When the band of the bend of OH bonded to Si (the higher in wavenumber of 2 such; one mode per cell) at the reacting site before the step O-H* + SiMe3Cl → O-SiMe3* + HCl on SiO₂ (amorphous, surface OH: 4.1 nm⁻²) (1.5 nm² supercell) is calculated with PBEsol (remark: not checked against measurements; one small patch, and a learned potential made the glass), the I_IR per cell (E ⊥ surface) is 20 km/mol.